Calculated properties

formula; space group; case; theory; largest long-lived d-shell local moment in the paramagnetic state [Bohr magnetons]; largest unscreened (instantaneous) d-shell local moment [Bohr magnetons]; m*/m_band
orthorhombic TaV2Ge6; C222, #21; (001)-oriented surface, t_film = 13.2 Å; PBEsol+DMFT; 1.533; 2.412; 1.922